DFT results

compound & symmetry & system & functional & gadolinium isomer shift δ$_{IS}$ (rel. to source in SmPd$_3$ matrix) [mm/s] & electric quadrupole interaction parameter eQV_zz for gadolinium [mm/s] & electric field gradient V$_{zz}$ at Gd [×10²¹ V/m²] & Gd quadrupolar asymmetry parameter η$_Q$ \\
\hline
GdTaO4 & I41/a & 155Gd Mössbauer spectrum & r2SCAN & 0.56 & -1.88 & -4.28 & 0.00 \\